Computed values

compound & space group & case & functional & result \\
\hline
trigonal MgZn$_{4}$Te$_{5}$ & P3m1 & gap: HSE06, wavelength: 589, thickness: 500 & r²SCAN with independent particles and HSE06's gap, at 589 nm & n at 589 nm (for ħω < direct E$_{g}$) 2.887; birefringence at 589 nm (if below the direct band gap) 0.026 \\
monoclinic ZnSn$_{3}$Nb$_{2}$O$_{9}$ & Cm & gap: HSE06, wavelength: 589, thickness: 500 & r²SCAN with independent particles and HSE06's gap, at 589 nm & n at 589 nm (for ħω < direct E$_{g}$) 2.428; birefringence at 589 nm (if below the direct band gap) 0.069 \\
La3BiO6 & R-3 & gap: HSE06, wavelength: 589, thickness: 500 & r²SCAN with independent particles and HSE06's gap, at 589 nm & n at 589 nm (for ħω < direct E$_{g}$) 2.15; birefringence at 589 nm (if below the direct band gap) 0.028 \\
orthorhombic LiGaS$_{2}$ & - & gap: G0W0, wavelength: 589, thickness: 500 & r²SCAN with independent particles and G0W0's gap, at 589 nm & n at 589 nm (for ħω < direct E$_{g}$) 2.14; birefringence at 589 nm (if below the direct band gap) 0.017 \\
Na$_{3}$Ga$_{3}$Te$_{2}$O$_{12}$ garnet & - & - & an independent-particle absorption spectrum (r²SCAN, shifted to HSE06's gap) & n at 589 nm (for ħω < direct E$_{g}$) 1.82; calculated optical absorption edge minus bandgap 0.57 eV; birefringence at a wavelength of 589 nm 0.000; n at 589 nm 1.817 \\
cubic TiV$_{2}$O$_{4}$ & Fd-3m & gap: HSE06, wavelength: 589, thickness: 50 & r²SCAN+U with independent particles and HSE06's gap, at 589 nm & n at 589 nm (for ħω < direct E$_{g}$) 2.99; birefringence at 589 nm (if below the direct band gap) 0.122 \\
TiGeO4 & Cmmm & gap: own, wavelength: 589, thickness: 500 & r²SCAN with independent particles and r²SCANh's gap, at 589 nm & n at 589 nm (for ħω < direct E$_{g}$) 2.31; birefringence at 589 nm (if below the direct band gap) 0.172 \\
Sr2Hf3O8 & C2/m & gap: HSE06, wavelength: 589, thickness: 500 & r²SCAN with independent particles and HSE06's gap, at 589 nm & n at 589 nm (for ħω < direct E$_{g}$) 1.89; birefringence at 589 nm (if below the direct band gap) 0.080 \\